AuS, (10-10) film, about 10 Å thick, with Se for the outermost S by PBEsol => electron work function 5.40 eV
Ag12Sn3Sb (space group Pmm2), neutral Sn-on-Ag antisite (site 5 of 8), 32-atom cell by r2SCAN (remark: doubtful) => DOS within ~0.4 eV of E$_{F}$ 0.237 states/eV per atom
Y$_{3}$LuO$_{6}$ (space group R3, #146) by MACE-MPA-0+D3(BJ) (machine-learned potential) => cell volume per atom 14.3 Å³ per atom
Ge$_{4}$Se$_{3}$Te, Li$_{\mathrm{Ge}}$ center (next to 2 Se and 1 Te) in a sheet, 1/16 substitution by HSE06 (remark: doubtful: the k-mesh, or the interpolation on it, may be too coarse) => theoretical width of the largest electronic gap close to E$_{F}$ 0.757 eV, total spin magnetic moment of the cell 1 μB, largest atomic spin magnetic moment 0.139 μB
Ti$_{5}$S$_{8}$ (space group C2/m, #12) by GFN1-xTB (tight binding) (remark: doubtful: it relaxed to a cell whose proportions differ from the given one's by over 8%) => DOS within ~0.4 eV of E$_{F}$ 1.551 states/eV per atom
GeSiO$_{4}$ (space group Cmmm, #65), (010) surface, film thickness 6.1 Å by PBE => VBM depth below vacuum 8.14 eV
NaAlI4 (space group Pnma), neutral I vacancy (site 1 of 3), 24-atom cell by r2SCAN => theoretical width of the largest electronic gap close to E$_{F}$ 1.496 eV, theoretical occupied-unoccupied gap 1.496 eV
HfPdSi (space group Pnma, #62) by PET-OMAD-S (machine-learned potential) => E$_{f}$ -1.02 eV/atom
Ca2Ni6P5 (space group I4/mmm) by PET-OMat-S (machine-learned potential) => E$_{f}$ -0.77 eV/atom
InGaSe$_{3}$ (space group R3m, #160) by PBE+D3(BJ) => E$_{f}$ -0.52 eV/atom
Ga3AlAs4 (space group P3m1), (11-20) surface, 8.0 Å film by HSE06@PBE => E$_{vac}$ − E$_{CBM}$ 3.54 eV
NbMoPd$_{2}$Si$_{2}$ (space group Pmn2$_{1}$, #31), (100) surface, film thickness 7.4 Å by PET-OMat-S (machine-learned potential) => E$_{surf}$ 2.17 J/m2
HfTiB$_{4}$ (space group P6/mmm, #191), v$_{\mathrm{Ti}}^{0}$ center, 24 atoms/cell by PBEsol => DOS within ~0.4 eV of E$_{F}$ 0.172 states/eV per atom
Ag$_{2}$SnTe$_{3}$ (space group Imm2, #44) by SevenNet-0 (machine-learned potential) => lowest zone-centre optic mode frequency (negative when imaginary) 22.18 cm⁻¹
CdO, (001) film, thickness ≈ 12 Å, Mg substituted for the outermost Cd by PBE => E$_{vac}$ − E$_{CBM}$ 4.33 eV
zinc-blende InP (space group F$\bar{4}$3m, #216), (110) surface, film thickness 4.2 Å by HSE06@PBE => theoretical band gap E$_{g}$ 2.38 eV; vs experiment: bulk InP (F-43m): band gap = 1.35 eV (300 K)
LaFeGe$_{3}$ (space group I4mm, #107), (100) surface, film thickness 6.5 Å by PBEsol => E$_{surf}$ 1.30 J/m2
rock-salt SrS (space group Fm-3m), P substituting for S, 1 in 27 by PBEsol => substitution energy E$_{sub}$ 3.58 eV
MgInAlO$_{4}$ (space group R3m, #160) by PBEsol => E$_{f}$ -2.50 eV/atom
Ga$_{2}$PAs (space group P3m1, #156), (11$\bar{2}$0) surface, film thickness 5.9 Å by PBE+D3(BJ) => E$_{vac}$ − E$_{CBM}$ 4.44 eV
Li6ZnGa2 (space group C2/m) by RPBE => DOS within ~0.4 eV of E$_{F}$ 0.368 states/eV per atom
PtAgCuIn (space group Pmmm, #47), Au$_{\mathrm{Pt}}$ center, Au doping level: 12.5% by PBE => DOS within ~0.4 eV of E$_{F}$ 0.367 states/eV per atom
GaAlO$_{3}$ (space group R$\bar{3}$, #148), (0001) surface, film thickness 17.7 Å by HSE06@PBE => VBM depth below vacuum 7.94 eV
ReSnS$_{2}$Te$_{2}$ (space group Imm2, #44), As$_{\mathrm{Te}}$ center (3-fold site), As doping level: 25% by rSCAN => DOS within ~0.4 eV of E$_{F}$ 0.337 states/eV per atom